## otherwise clean pseudomorphic Si0.75Ge0.25(001)-2×1 on Si (−1.0% in-plane strain), reaction H* + H* → H2(g) (recombinative desorption) at the two atoms of one dimer (Si-H and Si-H), slab model with a 2.36 nm² lateral cell
transition-state theory on HSE06-D3(BJ)//r2SCAN+rVV10 results
remark: r2SCAN+rVV10 missed its lab check on barriers; one random arrangement of the alloy
log10 of the rate constant of crossing the barrier in s⁻¹ (400 °C): -4.1
log10 of the rate constant of crossing the barrier in s⁻¹ (600 °C): 0.0
log10 of the rate constant of crossing the barrier in s⁻¹ (800 °C): 2.5
log10 of the rate constant of crossing the barrier in s⁻¹ (1000 °C): 4.2

## a-SiO2 surface, OH coverage 4.1 nm⁻², reaction O-H* + O-Zr(NEtMe)3* → (O)2Zr(NEtMe)2* + HNEtMe (later ligand exchange; following O-H* + Zr(NEtMe)4 → O-Zr(NEtMe)3* + HNEtMe; the grafted Zr is bonded to one O of the surface), slab model with a 1.45 nm² lateral cell
transition-state theory on r2SCAN+rVV10 results
remark: this method missed its lab check on barriers; may be largely strain; one patch of a glass that a learned potential made
log10 of the rate constant of crossing the barrier in s⁻¹ (100 °C): 11.5
log10 of the rate constant of crossing the barrier in s⁻¹ (200 °C): 11.9
log10 of the rate constant of crossing the barrier in s⁻¹ (300 °C): 12.1
log10 of the rate constant of crossing the barrier in s⁻¹ (400 °C): 12.2

## clean Si(001)-2×1, with one Ge atom just under the site, reaction GeH4(g) → GeH3* + H* (dissociative adsorption) at the two atoms of one dimer (bare Si and bare Si), 2.36 nm² cell
transition-state theory on rev-vdW-DF2//r2SCAN+rVV10 results
remark: r2SCAN+rVV10 missed its lab check on barriers
log10 of the rate constant of crossing the barrier in s⁻¹ (from the adsorbed state, 800 °C): 10.6
log10 of the rate constant of crossing the barrier in s⁻¹ (from the adsorbed state, 1000 °C): 10.8

## Si(110) surface with each topmost Si atom bonded to one H atom, etch step (*Si)(*SiH)SiF2 → the surface without it + SiF2(g) (SiF2 leaving; once the site has reacted with 1 HF), simulation box with 1.25 nm² in-plane area
transition-state theory on rev-vdW-DF2//r2SCAN+rVV10 results
remark: r2SCAN+rVV10 missed its lab check on barriers
log10 of the rate constant of crossing the barrier in s⁻¹ (25 °C): -18.2
log10 of the rate constant of crossing the barrier in s⁻¹ (250 °C): -4.5
log10 of the rate constant of crossing the barrier in s⁻¹ (600 °C): 2.9

## β-Si3N4(0001) with 6.0 NH2 and 6.0 NH per nm², reaction N-H* + N-Hf(NH2)3* → (N)2Hf(NH2)2* + NH3 (condensation; following N-H* + HfCl4 → N-HfCl3* + HCl and then N-HfCl3* + NH3 → N-HfCl2(NH2)* + HCl and then N-HfCl2(NH2)* + NH3 → N-HfCl(NH2)2* + HCl and then N-HfCl(NH2)2* + NH3 → N-Hf(NH2)3* + HCl; the grafted Hf is bonded to one N and two NH2 of the surface), 1.50 nm² cell
transition-state theory on r2SCAN+rVV10 results
remark: not checked against measurements
log10 of the rate constant of crossing the barrier in s⁻¹ (100 °C): 10.5
log10 of the rate constant of crossing the barrier in s⁻¹ (200 °C): 11.0
log10 of the rate constant of crossing the barrier in s⁻¹ (300 °C): 11.4
log10 of the rate constant of crossing the barrier in s⁻¹ (400 °C): 11.6

## hydroxylated α-Al2O3(0001), with 15.3 bridging OH per nm², reaction O-H* + MoF6 → O-MoF5* + HF (first ligand exchange), 1.37 nm² cell
transition-state theory on rev-vdW-DF2//r2SCAN+rVV10 results
remark: r2SCAN+rVV10 missed its lab check on barriers
log10 of the rate constant of crossing the barrier in s⁻¹ (from an intermediate, 100 °C): 9.9
log10 of the rate constant of crossing the barrier in s⁻¹ (from an intermediate, 200 °C): 10.7
log10 of the rate constant of crossing the barrier in s⁻¹ (from an intermediate, 300 °C): 11.3
log10 of the rate constant of crossing the barrier in s⁻¹ (from an intermediate, 400 °C): 11.7

## Ge(110), with one H on each top Ge atom, etch step (*Ge)(*GeH)GeF2 + HF(g) + H2O(g) → (*Ge)GeF3 + *GeH2 + H2O(g) (HF breaking the Ge-Ge chain bond, with H2O as the proton's relay; once the site has reacted with 1 HF), 1.36 nm² cell
transition-state theory on RPBE//r2SCAN+rVV10 results
remark: r2SCAN+rVV10 missed its lab check on barriers
log10 of the rate constant of crossing the barrier in s⁻¹ (from the adsorbed state, 25 °C): -18.8
log10 of the rate constant of crossing the barrier in s⁻¹ (from the adsorbed state, 250 °C): -5.9
log10 of the rate constant of crossing the barrier in s⁻¹ (from the adsorbed state, 600 °C): 0.9

## otherwise H-covered Si(001)-2×1, with one Sn atom just under the site, reaction Cl* + H* → HCl(g) (recombinative desorption) at neighbouring atoms of two dimers in one row (Si-Cl and Si-H), 2.36 nm² cell
transition-state theory on rev-vdW-DF2//r2SCAN+rVV10 results
remark: r2SCAN+rVV10 missed its lab check on barriers; a lower path may exist; the products lie above the transition state
log10 of the rate constant of crossing the barrier in s⁻¹ (400 °C): -6.0
log10 of the rate constant of crossing the barrier in s⁻¹ (600 °C): -1.4
log10 of the rate constant of crossing the barrier in s⁻¹ (800 °C): 1.5
log10 of the rate constant of crossing the barrier in s⁻¹ (1000 °C): 3.5